## hydroxylated MgO(111), with 13.1 bridging OH per nm², C atom (bonded to 3 H and N; C-N 1.44 Å; one of 2 alike) of intact adsorbed Hf(NMe2)4, coverage 1.09 per nm²
HSE06 ΔSCF on r2SCAN+rVV10 geometries results
remark: not checked against measurements
core-level C 1s binding-energy shift relative to C bonded to 3 H and N in gaseous Hf(NMe2)4, a mean over 8 such atoms: -2.43 eV

## hydroxylated α-cristobalite SiO2(101) (single silanols, 4.9 OH/nm²), reaction O-SiH2(NHtBu)* + MeOH → O-SiH2(OMe)* + tBuNH2 (co-reactant's ligand exchange; following O-H* + SiH2(NHtBu)2 → O-SiH2(NHtBu)* + tBuNH2; the grafted Si is bonded to one O of the surface), lateral cell size 1.63 nm²
r2SCAN+rVV10 results
remark: the saddle covers only part of the step; charges from the smooth valence density
Bader charge QB (reacting Si, TS): 2.92 e
Bader charge QB (reacting N, TS): -1.47 e

## Ir (Fm-3m), Y on Ir's site
DFT (r2SCAN) results
remark: not checked against measurements
heat of solution of Y from bulk yttrium: -0.68 eV

## 2H-WSe2 (P63/mmc) with a substitutional P_Se density of 6.7×10²⁰ cm⁻³ (2.08% of the Se sublattice), layered bulk crystal, periodic neutral dopants, pristine r2SCAN+rVV10 cell, no SOC
HSE06 on r2SCAN+rVV10 geometries results
remark: this method missed its lab check; the sampled k-points may miss some valleys
optical effective mass of the valence-band holes: 0.799 m_0
bare plasma energy: 1.08 eV

## indium gallium oxide (amorphous, 1 In per 5 Ga), O atom (bonded to 1 In and 2 Ga; 3.00 Å from the defect) at interstitial H (charge -1; as a hydroxyl; nearest metals Ga at 2.4 Å, In at 2.6 Å, Ga at 2.6 Å, Ga at 2.9 Å and In at 3.2 Å)
LAK on r2SCAN geometries results
remark: such values missed their lab check; a learned potential made the glass; metals trap two of the electrons, and in HSE06 such forms are almost never as stable as charge +1; includes a lasting rearrangement of the glass
¹⁷O C_Q: 5.06 MHz

## the reaction Cu(hfac)2* → Cu(CF3C(O)CC(CF3)O)(hfac)* + H* on Al-terminated θ-CuAl2(001) precovered with 2.7 C2H5 per nm², 1.83 nm² cell, hfac: hexafluoroacetylacetonate
harmonic transition-state theory on rev-vdW-DF2 results
remark: this method missed its lab check on clean surfaces' barriers; the surface itself rearranges; a lower path, on which other bonds change too, may exist; may be too fast, as any rise to the separated fragments isn't counted; further bonds break past the saddle
log10 of the reactive sticking coefficient at 300 °C, neglecting site blocking by the layer: 0.0

## slab model of the orthorhombic Pca21 Hf0.5Zr0.5O2 (011) surface (free-standing, 8 cation layers), polar axis along c, alternating Hf and Zr planes, 1 NH2⁻ adsorbed on the positive surface and 1 H⁺ on the negative surface per 37 Å² cell
r2SCAN+rVV10 results
remark: not checked against measurements; the bare film is only metastable; sensitive to the arrangement of H
ionization energy shift with respect to the bare film (referenced to the bulk band edge, average of both faces): 0.37 eV

## clean Cu(111) surface, band of the Mo-Cl stretch of Cl bonded to Mo (one mode per cell) at the reacting site after the step MoO2Cl2 → MoO2Cl* + Cl*, A_cell = 0.9 nm²
DFT (PBEsol) results
remark: such values missed their lab check in r2SCAN+rVV10; the product may have lower forms
harmonic frequency: 421 1/cm

## clean Co(0001) surface, band of the symmetric Co-F stretch of F bonded to three Co (one mode per cell) at the reacting site after the step MoF6 → MoF5* + F*, A_cell = 0.8 nm²
r2SCAN+rVV10 results
remark: such values missed their lab check in r2SCAN+rVV10; the product may have lower forms
harmonic frequency: 439 1/cm

## Si–O bond cleavage in Si(OSiH3)(OH)2-OSiH3 (a cluster model of SiO2) by F⁻ in aqueous solution, 1 explicit waters beyond the reactants, c(etchant) = 1 mol/L, associative
ωB97M-V/C-PCM//B3LYP-D4 results
remark: this method missed its lab check; with so few waters the barrier may be far off
overall free-energy barrier ΔG‡ (25 °C, largest climb from the reactants or any earlier minimum): 47.0 kJ/mol
log10 of the pseudo-first-order Eyring rate constant per bond in s⁻¹ at 25 °C and 1 mol/L etchant: 4.6

## polar orthorhombic ZrO2 (space group Pca2_1) with 3.12% of the cations replaced by Ba and 6.25% by Nb, zero stress, single Zr29Nb2BaO64 SQS, lowest-energy unconstrained switching path found, 32 f.u. reversed
r2SCAN+rVV10 results
remark: not checked against measurements
barrier height for polarization switching: 29.5 meV per formula unit

## cubic boron nitride, missing N atom adjacent to B-site Si, charge 0, spin 1, about C3v symmetry, nucleus: N with 4 B at 1.56 to 1.58 Å, 3.39 Å from the atom with the most spin, mean of 3 alike
PBEsol on HSE06 geometries results
¹⁴N Fermi contact hyperfine constant: -0.85 MHz
nitrogen-14 anisotropic hyperfine parameter (A∥ − a)/2: 0.40 MHz
site spin magnetisation (Voronoi-cell integration): 0.006 electrons